| Formula | Space group | Method | Remark | Result |
|---|---|---|---|---|
| Na2AgRhCl6 | Fm-3m | HSE06 | - | energy of formation -1.1 eV/atom |
| elemental chlorine | No. 12 | rev-vdW-DF2 | - | calculated band gap 1.5 eV |
| intermetallic Ti5Sn | No. 65 | HSE06 | doubtful: the average over energy may be far from the value at the Fermi level itself, and can even change the other way | density of states within about 0.2 eV of the Fermi level 0.633 states/eV per atom |
| Ca4Ti3O10 | I4/mmm | HSE06 | - | volume 12 Å³/atom |